Calculated properties

Crystal & Case & Theory & Remark & ΔE$_B$(O 1s, initial state) with respect to the pristine-film O average [eV] & Initial-state O 1s core-level shift (CLS) from the same atom's binding energy in the pristine structure [eV] \\
\hline
a-InGaZnO (In:Ga:Zn = 4:1:1) & O atom (bonded to 3 In; 2.99 Å from the defect) at an O vacancy with one H 3.5 Å away (charge -1; as H on metal; the missing O was bonded to 2 In and 1 Ga; the metals nearest to the vacant site are In at 1.7 Å, In at 1.8 Å, In at 2.1 Å, In at 3.0 Å and In at 3.6 Å) & DFT-r2SCAN & not checked against measurements; a learned potential made the glass; it may ionize in a larger cell; metals trap two of the electrons, and in HSE06 such forms are almost never as stable as charge +1; without the cell's charged background, about 0.2 eV higher per unit of positive charge; with the core hole its sign may differ & -0.51 & -0.04 \\
amorphous In-Ga-Zn oxide (In:Ga:Zn = 2:1:2) & O atom (bonded to 2 In and 2 Zn; 3.03 Å from the defect) at an O vacancy with one H 3.2 Å away (charge -1; as H on metal; the missing O was bonded to 1 In, 1 Ga and 2 Zn; the metals nearest to the vacant site are Ga at 1.5 Å, In at 1.9 Å, Zn at 2.2 Å, In at 3.0 Å and In at 3.6 Å) & DFT-r2SCAN & not checked against measurements; a learned potential made the glass; metals trap two of the electrons, and in HSE06 such forms are almost never as stable as charge +1; without the cell's charged background, about 0.2 eV higher per unit of positive charge; with the core hole its sign may differ & 0.41 & -0.17 \\